compound & functional & remark & E_segr vs the solute in its ground-state site in bulk Ir (<0 = bound) [eV] \\
\hline
grain-boundary diffusion of F along the Σ11 (113)[1-10] symmetric tilt boundary of fcc Ir & r²SCAN & this method missed its lab check & -1.23 \\